{"formula": "wurtzite-stannite Cu2ZnGeS4", "xc": "DD-r2SCANH with spin-orbit coupling", "DD-r2SCANH minimum direct gap minus fundamental gap [eV]": 0.00}
{"formula": "LiYS2", "sg": "C2/m", "xc": "DD-r2SCANH with spin-orbit coupling", "DD-r2SCANH minimum direct gap minus fundamental gap [eV]": 0.10}
{"formula": "Ti2Co2GeTe", "sg": "P-4m2", "xc": "DD-r2SCANH with spin-orbit coupling", "DD-r2SCANH minimum direct gap minus fundamental gap [eV]": 0.02}
{"formula": "InAl2Sb3", "sg": "P6_3mc", "xc": "DD-r2SCANH with spin-orbit coupling", "DD-r2SCANH minimum direct gap minus fundamental gap [eV]": 0.00}
{"formula": "AgMg2GaSe4", "sg": "Pmn21", "xc": "DD-r2SCANH with spin-orbit coupling", "DD-r2SCANH minimum direct gap minus fundamental gap [eV]": 0.00}
{"formula": "CaMgTe2", "sg": "Fd-3m", "xc": "DD-r2SCANH with spin-orbit coupling", "DD-r2SCANH minimum direct gap minus fundamental gap [eV]": 0.00}
{"formula": "HgCdBe3Se5", "sg": "C222_1", "xc": "DD-r2SCANH with spin-orbit coupling", "DD-r2SCANH minimum direct gap minus fundamental gap [eV]": 0.00}
{"formula": "GaTe", "sg": "P-3m1", "xc": "DD-r2SCANH with spin-orbit coupling", "DD-r2SCANH minimum direct gap minus fundamental gap [eV]": 0.19}